At the HSE06 level, the neutral oxygen vacancy (VO) in calcite-type titanium borate (40-atom simulation cell) shows a total magnetic moment per cell of 8 μ_B and a maximum atom-resolved spin moment of 0.810 μ_B.
At the LDA level, Pb$_2$CdO$_2$BrCl (P$\bar{1}$) shows an orientationally averaged effective hole mass (harmonic average) of 1.151 m_0.
At the GAM level, the (110) surface of CoNi2Sn4 (C2/m) (7.6 Å film) (remark: doubtful: it includes the strain energy of another functional's geometry) shows a specific surface energy of 1.0 J m-2.
According to PBEsol, a (111) film of Sr2Rh (about 8 Å thick, with Ca for the outermost Sr) has a mean nearest-neighbour distance of 3.055 angstrom, an out-of-plane distance between the outermost atoms of 5.968 angstrom and a distance from a substituent to the closest unsubstituted atom of the slab of 3.077 angstrom.
At the LAK level, the neutral aluminum vacancy (VAl) (3-fold site) in PtAl$_3$ (Cmcm) (Al-rich limit, 32-atom supercell) (remark: doubtful: it includes the strain energy of another functional's geometry) shows an E$_{form}$ of 1.1 eV.
At the r2SCAN level, an aluminum dopant on a tantalum site (AlTa) in AlB2-type tantalum diboride (doped with 25% aluminum) shows a density of states within about 0.4 eV of the Fermi energy of 0.260 states/eV per atom.
At the MS-PBEl level, Mn$_2$Fe$_4$GeGa (Amm2) (remark: doubtful: it includes the strain energy of another functional's geometry) shows a heat of formation of -0.1 eV/atom.
At the HSE12+SOC level, a Hf$_2$IrSi$_2$(100) slab (Immm) (3.8 Å thick layer) shows a work function of 4.3 eV.
At the r2SCAN level, a ScRh$_4$Ga$_3$(10$\bar{1}$0) slab (R$\bar{3}$m) (3.7 Å thick layer) shows a mean nearest-neighbour distance of 2.499 angstrom, a slab thickness d between the centres of the outermost atoms of 2.992 angstrom and a shortest interatomic distance of 2.417 angstrom.
According to PBEsol, AgCo$_2$NiF$_8$ (Cmmm) (remark: not the ground state) has a softest optical mode frequency at q = 0 (negative if unstable) of 44.00 cm⁻¹.
According to HISS+SOC, Cs$_3$Al$_2$GaBi$_3$H$_3$ (R3) has a calculated VBM–CBM gap of 0.6 eV.
According to r2SCAN, the neutral palladium vacancy (VPd) (4-fold site) in Pd$_6$Ge$_2$S (P31m) (27 atoms per supercell, pure elements as reference) has an E$_{form}$ of 0.7 eV.
According to r²SCAN+rVV10, a tantalum dopant on a vanadium site (Ta$_{V}$) (next to 4 Co, 6 Ga and 4 V) in V$_3$Co$_2$Ga$_2$ (R$\bar{3}$m) (on 1 of 12 sublattice sites) (remark: doubtful) has a density of states within about 0.4 eV of the Fermi energy of 0.612 states/eV per atom, a spin polarization near E$_F$ of 20.50 %, a total magnetic moment per cell of 10.52 μ_B and a maximum atom-resolved spin moment of 1.248 μ_B.
At the PET-OMAD-S (machine-learned potential) level, an antimony dopant on a niobium site (SbNb) in A15 Nb$_3$Si (Pm$\bar{3}$n) (on 1 of 24 sublattice sites) shows a substitution energy of 0.8 eV.
At the OFR2 level, LaGa (C2/c) shows a density of states within about 0.4 eV of the Fermi energy of 1.014 states/eV per atom.
At the r2SCAN level, SnSTe (Pmc21) shows a density of states within about 0.4 eV of the Fermi energy of 0.171 states/eV per atom.
According to rVV10, a nanosheet of Cr$_3$CoTe$_8$ (C2/m) (2-layer) has a cleavage energy of 0.6 J m-2.
According to r2SCAN, a TlNi$_3$O$_6$(010) slab (C2/m) (12.7 Å thick layer) has a mean nearest-neighbour distance of 1.933 angstrom, a slab thickness d between the centres of the outermost atoms of 11.12 angstrom and a shortest interatomic distance of 1.775 angstrom.
At the r²SCAN+SOC level, the (101) surface of PtAu4 (I4/m) (6.9 Å film) (remark: doubtful: it includes the strain energy of another functional's geometry) shows a specific surface energy of 1.3 J m-2.
At the PBEsol level, a slab model of the (11$\bar{2}$0) surface of Zr$_2$Zn$_2$GaAl (thickness ≈ 8 Å, Mg substituted for the outermost Al) shows a mean nearest-neighbour distance of 2.629 angstrom, an out-of-plane distance between the outermost atoms of 7.446 angstrom and a distance from a substituent to the closest unsubstituted atom of the slab of 2.655 angstrom.
At the r2SCAN level, a Rh$_3$In(100) slab (Pmmn) (9.0 Å thick layer) shows a specific surface energy of 1.6 J m-2.
According to PBEsol, a Ti$_6$Pb$_2$O(10$\bar{1}$0) slab (P$\bar{3}$m1) (10.3 Å thick layer) has a density of states within about 0.2 eV of the Fermi energy of 1.140 states/eV per atom.
According to HSE06, Zn$_5$SSe$_2$Te$_2$ (Cm) has a calculated E$_g$^dir of 1.959 eV.
According to PBEsol, a rhenium dopant on an yttrium site (ReY) in yttrium hexaboride (Pm$\bar{3}$m) (on 1 of 8 sublattice sites) has a substitution energy of 6.2 eV.